First-principles data

Crystal, Case, Method, Remark, "Distance of E_F below the VB edge (undoped host, equal number of holes, jellium countercharge) [eV]"
"Zn-doped InAlP₂ (P-4m2, 3.12% of Al sites substituted, 3.4×10²⁰ cm⁻³)", "ordered alloy, periodic array of neutral dopants, at the undoped r2SCAN lattice, no spin-orbit coupling", r²SCAN, not checked against measurements, 0.151